DFT results

Task: estimate the r2SCAN+rVV10 result for Si0.87Zr0.13OxNy glass (N/(N+O) = 0.57) (remark: a learned potential made the glass).
Answer: harmonic heat capacity at 100 K 0.183 J/(g K), harmonic heat capacity at 150 K 0.318 J/(g K), harmonic heat capacity at 200 K 0.438 J/(g K), harmonic heat capacity at 250 K 0.542 J/(g K), harmonic heat capacity at 300 K 0.629 J/(g K) and harmonic heat capacity at 400 K 0.758 J/(g K)

Q: What does r2SCAN+rVV10 give for Hf0.59La0.32Sr0.09O1.75 glass (remark: a learned potential made the glass)?
A: The harmonic heat capacity at 100 K is 0.138 J/(g K), the harmonic heat capacity at 150 K is 0.196 J/(g K), the harmonic heat capacity at 200 K is 0.240 J/(g K), the harmonic heat capacity at 250 K is 0.272 J/(g K), the harmonic heat capacity at 300 K is 0.294 J/(g K) and the harmonic heat capacity at 400 K is 0.322 J/(g K).

Task: estimate the r2SCAN+rVV10 result for Hf0.5La0.39Si0.11OxNy glass (N/(N+O) = 0.13) (remark: a learned potential made the glass).
Answer: harmonic heat capacity at 100 K 0.138 J/(g K), harmonic heat capacity at 150 K 0.197 J/(g K), harmonic heat capacity at 200 K 0.242 J/(g K), harmonic heat capacity at 250 K 0.275 J/(g K), harmonic heat capacity at 300 K 0.300 J/(g K) and harmonic heat capacity at 400 K 0.331 J/(g K)

Task: estimate the r²SCAN result for glassy B16Co12Fe62Si10 (remark: a learned potential made the glass).
Answer: harmonic heat capacity at 500 K 0.508 J/(g K) and harmonic heat capacity at 600 K 0.517 J/(g K)